Calculated properties

Compound	Space group	Method	ΔEf [eV atom⁻¹]
MgIn2SnN4	Pmn21, #31	r²SCAN	-0.30
Ge3Se2S	P-3m1	r2SCAN+rVV10	-0.24
Tl2GaGe2Si2BO12	I41	r²SCAN	-2.17
MnAuSn	F-43m, #216	r²SCAN	-0.26